Simulation summary

Fr2BiH [I4mm] by r2SCAN+rVV10 -> formation energy -0.33 eV per atom
monoclinic P3 Re2 Ru1 Zn2 [Cm] by r2SCAN+rVV10 -> density 10.08 g/cm³, energy above competing phases 86 meV/atom, cohesive energy 4.90 eV/atom, states at Fermi level 0.26 per eV per atom
fluorite-type lanthanum dihydride, temperature: 300 by Boltzmann equation in PET-MAD, on a structure that the potential relaxed and DFT didn't -> mean width of the phonons, as a share of their frequency, at 300 K by the Boltzmann equation in a learned potential 3.60 %, share of the lattice thermal conductivity that is tunnelling between modes at 300 K by the Boltzmann equation in a learned potential 1.00 %, share of the heat-carrying phonons' scattering that is by four-phonon collisions at 300 K by the Boltzmann equation in a learned potential 9.0 %, free path beyond which half of the heat is carried at 300 K by the Boltzmann equation in a learned potential 75.1 nm
cubic boron arsenide [F4̄3m] by derived from diffusion Monte Carlo on cohesion (with LDA's fixed nodes) and from the RPA on formation and cohesion (on r2SCAN's orbitals) -> shortfall of the RPA's cohesive energy 0.30 eV per atom
cubic Lu2 Mo1 N4 [Fd3̄m], without spin polarization by r2SCAN meta-GGA -> formation energy -1.26 eV per atom
CuCoF3 [P-1] by r2SCAN+U -> largest atomic moment 2.64 μB, magnetisation 0.00 T, size of the spin polarisation at Fermi level 0.00 %, lead of parallel spins over the best other order -14 meV per magnetic atom
ThWN3 [Pnma], (001) surface by r2SCAN meta-GGA -> work function 3.39 eV
trigonal Ge1 S4 V2 [P3̄m1] by r2SCAN meta-GGA -> volume 18.9 Å³ per atom
orthorhombic B6 Ce1 Co1 Cr1 [Imm2] by r2SCAN meta-GGA -> formation energy -0.53 eV per atom
MgBeTe2 [Pna21] by r2SCAN+rVV10 -> calculated least direct gap 2.91 eV
Mo2MnB4 [Immm], (110) surface by r2SCAN meta-GGA -> surface energy 2.23 J/m²
monoclinic Cu1 N1 O6 W1 [P2₁/c] by r2SCAN+rVV10 -> calculated least direct gap 0.66 eV
hexagonal Ge2 Te1 [P6₃/mmc] by r2SCAN+rVV10 -> volume 22.8 Å³ per atom
tetragonal calcium nickel nitride [P4₂/mmc], u: 5.6, double counting: fixed, bands: pbesol, kelvin: 600 by PBEsol+DMFT at 600 K with U = 5.6 eV and a fixed double counting -> magnetic ions' share of the states at the poorer edge of the gap by DMFT, taken as 0 if there is no gap or a wide band sets it 0.00 %
trigonal Fe7 Nb3 Zr2 [P3̄m1] by r2SCAN meta-GGA -> volume 14.8 Å³ per atom
hexagonal magnesium metasilicate [P6₃/mmc] by r2SCAN meta-GGA -> density 3.59 g/cm³, energy above competing phases 302 meV/atom, cohesive energy 5.75 eV/atom; vs measured: MgSiO3 (phase not stated): density 3.16 g/cm³
orthorhombic Cr2 Si1 [Immm] by r2SCAN meta-GGA -> magnetic moment 0.66 μB per atom
orthorhombic Bi2 Cs1 Li1 Na1 Y1 [Pmmn] by r2SCAN meta-GGA -> formation energy -0.74 eV per atom
CoO [Fm-3m] by r2SCAN linear response -> magnon bandwidth by linear response 92 meV, mean-field Néel temperature by linear response 422 K
Al2O3 [Pbcn] by r2SCAN meta-GGA -> shear modulus 164 GPa, Young's modulus 406 GPa; vs measured: Al2O3 (corundum, R-3c): shear modulus 162 GPa; Al2O3 (α, R-3c): Young's modulus 380 GPa
orthorhombic Fe1 Mn1 Na1 O5 [Cmc2₁] by HSE06 hybrid DFT -> calculated least direct gap 1.63 eV
tetragonal Al1 Au2 Ga3 (103) surface [P4/mmm] by r2SCAN meta-GGA -> surface energy 0.91 J/m²
triclinic P1 Se3 Y1 [P1̄] by r2SCAN+rVV10 -> density 4.67 g/cm³, energy above competing phases 67 meV/atom, cohesive energy 4.29 eV/atom
rhombohedral Be1 Cl4 Li2 [R3̄] by r2SCAN0 -> formation energy -1.91 eV per atom; vs measured: Be1 Cl4 Li2 (phase not stated): formation enthalpy -1320 kJ/mol, or -1.9544 eV/atom (298 K)